DFT results

InP:Mn (F-43m, N_Mn = 6.1×10²⁰ cm⁻³, 3.12% of In sites) (periodic array of neutral dopants, at the undoped r2SCAN+rVV10 lattice, site symmetry -43m, no spin-orbit coupling) was studied in LAK on r2SCAN geometries (remark: not checked against measurements), where its average energy of the majority-spin Mn d states in the valence band relative to the VB edge equals -0.19 eV, its bottom of the majority-spin Mn d level in the valence band (above the valence band edge) equals -0.35 eV, its manganese d band top in the valence band, majority spin, above the valence band edge equals -0.01 eV, its fractional occupation of the majority-channel Mn d level in the valence band equals 93 % and its share on Mn of the majority-spin Mn d level in the valence band equals 29 %.